Simulation summary

Cr3Si-type Ti3Pt, Ca at the Ti position, 1 in every 24 substituted by r2SCAN → density of states within about 0.4 eV of the Fermi level 1.207 states/eV per atom